Computed values

Formula & Case & Method & Site spin magnetisation (Voronoi-cell integration) [electrons] \\
\hline
silicon & C substitutional next to a Pt substitutional, charge -1, spin 1/2, about Cs symmetry, nucleus: Si with 4 Si at 2.35 to 2.39 Å, 5.44 Å from the atom with the most spin & PBEsol on HSE06 geometries & 0.015 \\